Computed values

DFT-PBEsol gives InLiTe<sub>2</sub> (R-3m, rhombohedral) an elastic stiffness c13 of 20.51 GPa, an elastic stiffness c33 of 45.05 GPa, an elastic stiffness c44 of 21.04 GPa, an isotropic Poisson ratio (VRH) of 0.253, a polycrystalline P-wave velocity of 3.213 km s⁻¹ and a polycrystalline shear wave velocity of 1.848 km s⁻¹.
DFT-PBEsol gives Al<sub>4</sub>BSb<sub>5</sub> (I-4, tetragonal) an elastic stiffness c13 of 44.83 GPa, an elastic stiffness c33 of 95.07 GPa, an elastic stiffness c44 of 43.41 GPa, an isotropic Poisson ratio (VRH) of 0.262, a calculated Vickers hardness (empirical relation) of 5.193 GPa and a polycrystalline P-wave velocity of 4.838 km s⁻¹.
hybrid DFT (HSE06) predicts that Au<sub>2</sub>BaMg (R-3m, rhombohedral) has an elastic stiffness c13 of 24.82 GPa, an elastic stiffness c33 of 58.92 GPa, an elastic stiffness c44 of 16.31 GPa, an isotropic Poisson ratio (VRH) of 0.303, a polycrystalline P-wave velocity of 2.877 km s⁻¹ and a polycrystalline shear wave velocity of 1.531 km s⁻¹.
DFT-PBEsol gives BiLiSr (P4/nmm, tetragonal) an elastic stiffness c13 of 21.41 GPa, an elastic stiffness c33 of 42.88 GPa, an elastic stiffness c44 of 23.12 GPa, an isotropic Poisson ratio (VRH) of 0.216, a polycrystalline P-wave velocity of 3.243 km s⁻¹ and a polycrystalline shear wave velocity of 1.952 km s⁻¹.
DFT-PBEsol predicts that CrRh (P4/mmm, tetragonal) has an elastic stiffness c13 of 195.6 GPa, an elastic stiffness c33 of 474.6 GPa, an elastic stiffness c44 of 203.9 GPa, an isotropic Poisson ratio (VRH) of 0.260, a polycrystalline P-wave velocity of 7.050 km s⁻¹ and a polycrystalline shear wave velocity of 4.015 km s⁻¹.
DFT (r2SCAN) predicts that As<sub>2</sub>Ba<sub>2</sub>OSr<sub>2</sub> (I4/mmm, tetragonal) has an elastic stiffness c13 of 22.61 GPa, an elastic stiffness c33 of 85.65 GPa, an elastic stiffness c44 of 23.78 GPa, an isotropic Poisson ratio (VRH) of 0.232, a polycrystalline P-wave velocity of 4.231 km s⁻¹ and a polycrystalline shear wave velocity of 2.498 km s⁻¹.
DFT-PBEsol predicts that Al<sub>2</sub>BaPt (R-3m, rhombohedral) has an elastic stiffness c13 of 22.48 GPa, an elastic stiffness c33 of 89.79 GPa, an elastic stiffness c44 of 19.66 GPa, a direction-averaged Drude plasma frequency of 4.807 eV, an in-plane Drude plasma frequency of 5.586 eV and a c-axis unscreened plasma energy of 2.628 eV.
DFT-PBEsol gives SiZn<sub>2</sub>Zr (P4/mmm, tetragonal) an elastic stiffness c13 of 76.05 GPa, an elastic stiffness c33 of 185.7 GPa, an elastic stiffness c44 of 77.37 GPa, a direction-averaged Drude plasma frequency of 5.908 eV, an in-plane Drude plasma frequency of 6.197 eV and a c-axis unscreened plasma energy of 5.284 eV.
DFT-PBEsol gives As<sub>4</sub>HfPt<sub>4</sub>Ti<sub>2</sub> (I-42m, tetragonal) an elastic stiffness c13 of 119.1 GPa, an elastic stiffness c33 of 167.5 GPa, an elastic stiffness c44 of 52.71 GPa, an isotropic Poisson ratio (VRH) of 0.363, a polycrystalline P-wave velocity of 4.249 km s⁻¹ and a polycrystalline shear wave velocity of 1.969 km s⁻¹.
DFT (r2SCAN) predicts that AsCdGaS (R3m, rhombohedral) has an elastic stiffness c13 of 39.07 GPa, an elastic stiffness c33 of 134.3 GPa, an elastic stiffness c44 of 25.78 GPa, an isotropic Poisson ratio (VRH) of 0.298, a polycrystalline P-wave velocity of 4.636 km s⁻¹ and a polycrystalline shear wave velocity of 2.488 km s⁻¹.
DFT-PBEsol predicts that Pt<sub>2</sub>RhRu (P4/mmm, tetragonal) has an elastic stiffness c13 of 236.7 GPa, an elastic stiffness c33 of 446.2 GPa, an elastic stiffness c44 of 183.2 GPa, an isotropic Poisson ratio (VRH) of 0.294, a polycrystalline P-wave velocity of 5.368 km s⁻¹ and a polycrystalline shear wave velocity of 2.898 km s⁻¹.
DFT-PBEsol predicts that O<sub>6</sub>PbSrTe (P312, trigonal) has an elastic stiffness c13 of 48.43 GPa, an elastic stiffness c33 of 88.53 GPa, an elastic stiffness c44 of 36.38 GPa, an isotropic Poisson ratio (VRH) of 0.304, a polycrystalline P-wave velocity of 4.672 km s⁻¹ and a polycrystalline shear wave velocity of 2.478 km s⁻¹.
DFT-PBEsol predicts that AuHfNiTi (P4mm, tetragonal) has an elastic stiffness c13 of 123.4 GPa, an elastic stiffness c33 of 234.7 GPa, an elastic stiffness c44 of 88.35 GPa, a direction-averaged Drude plasma frequency of 3.934 eV, an in-plane Drude plasma frequency of 4.184 eV and a c-axis unscreened plasma energy of 3.378 eV.
hybrid DFT (HSE06) predicts that CrHf<sub>2</sub>In (P4/mmm, tetragonal) has an elastic stiffness c13 of 92.43 GPa, an elastic stiffness c33 of 168.0 GPa, an elastic stiffness c44 of 32.39 GPa, an isotropic Poisson ratio (VRH) of 0.343, a polycrystalline P-wave velocity of 4.027 km s⁻¹ and a polycrystalline shear wave velocity of 1.969 km s⁻¹.
DFT-PBEsol gives BiCdCl<sub>6</sub>Tl (P312, trigonal) an elastic stiffness c13 of 12.96 GPa, an elastic stiffness c33 of 14.94 GPa, an elastic stiffness c44 of 7.11 GPa, an isotropic Poisson ratio (VRH) of 0.348, a polycrystalline P-wave velocity of 2.380 km s⁻¹ and a polycrystalline shear wave velocity of 1.149 km s⁻¹.
DFT-PBEsol gives TiAgAl2 (P-6m2) an elastic stiffness c13 of 71.09 GPa, an elastic stiffness c33 of 231.5 GPa, an elastic stiffness c44 of 70.51 GPa, an isotropic Poisson ratio (VRH) of 0.263, a polycrystalline P-wave velocity of 6.088 km s⁻¹ and a polycrystalline shear wave velocity of 3.453 km s⁻¹.